Simulation summary

rev-vdW-DF2 gives an AbA/BcB/CaC/AbA/CaC/AbA-stacked 6-layer WS<sub>2</sub> (sites labeled bottom to top, uppercase for anions and lowercase for cations) (remark: not checked against measurements) a valence-band maximum (VBM) vs. vacuum above the slab of -5.387 eV and an E<sub>C</sub> − E<sub>vac</sub>,top of -4.361 eV. r²SCAN ΔSCF gives a Ti atom (bonded to 2 N at 1.86 Å and 2 O at 1.87 Å; 1.8 Å from the defect's centre; 0.9 Å outside the electrode's outer plane) at a Ti vacancy (in the electrode's outer plane) in a stack of stack of HfO<sub>2</sub> (monoclinic, (010) orientation) between TiN(001) electrodes with its oxygen content raised by 3.7 atoms/nm² (remark: atoms' shifts narrowly missed their lab check; one small model of the interface; includes a wider rearrangement of the stack; atoms move off their sites) a XPS binding-energy shift of Ti 2p from the same atom's defect-free value of 0.24 eV.